Calculations on a Ga atom (bonded to 4 O; 3.92 Å from the defect) at an O vacancy holding one H (charge -1; as H on metal; the missing O was bonded to 1 Ga and 3 Zn; nearest metals Ga at 1.7 Å, Zn at 1.8 Å, Zn at 2.1 Å, Ga at 3.7 Å and In at 3.7 Å) in low-density a-InGaZnO4 (ρ = 4.75 g/cm³) with DFT-r2SCAN (remark: such values missed their lab check; a learned potential made the glass; it may ionize in a larger cell; metals trap two of the electrons, and in HSE06 such forms are almost never as stable as charge +1) yield a ⁷¹Ga C_Q of 14.2 MHz and a ηQ of 0.53.